Simulation summary

Task: estimate the HSE06 fit to orders result for VSnO$_{4}$ (Cmmm) (transition: Curie).
Answer: mean-field Curie temperature from HSE06 energy mapping 38 K, HSE06 Weiss constant from a fit to ordered spin states 38 K, spin-wave bandwidth (HSE06, total-energy mapping) 46 meV and spin-wave stiffness constant from a fit to HSE06 energies of magnetic configurations 8 meV Å²